DFT results

When a Zn atom (bonded to 4 O; 3.64 Å from the defect) at an O vacancy holding two H (charge 0; as two H on metals; the missing O was bonded to 2 Ga and 1 Zn; nearest metals Ga at 1.7 Å, Zn at 1.9 Å, Ga at 2.9 Å, Zn at 3.4 Å and Zn at 3.6 Å) in gallium zinc oxide (amorphous, 1 Ga per 5 Zn) is calculated with LAK on r2SCAN geometries (remark: such values missed their lab check; a learned potential made the glass; includes a lasting rearrangement of the glass), the C_Q(⁶⁷Zn) is -18.4 MHz.
We ran r2SCAN-D4//PBE0-D3(BJ) on the gas-phase reaction Al(NHMe)3 → AlH(NHMe)2 + HN=CH2 (remark: not checked against measurements) and found that its ΔH_rxn at 298 K is 184.7 kJ/mol.